Formula & System & Functional & Remark & O 1s core ionization energy (relative to the vacuum level of the surface with no adsorbate, calibrated using one experimental peak) [eV] & EB(O 1s) − EB(substrate O 1s) [eV] \\
\hline
α-cristobalite SiO2(101) slab with single (Q3) silanols at a coverage of 4.9 nm⁻² & O atom (in C8H19HfN2O2; bonded to C and Hf; one of 2 alike) of the adsorbed product of the step O-Hf(NEtMe)3* + AcOH → O-Hf(NEtMe)2(OAc)* + HNEtMe (earlier: Hf(NEtMe)4 binds at O-H and loses NEtMe as HNEtMe), adsorbate coverage of 0.61 per nm² & PBEsol ΔSCF on r2SCAN+rVV10 geometries & its lab check passed, but had no case like this; the product may have lower forms & 537.66 & -0.29 \\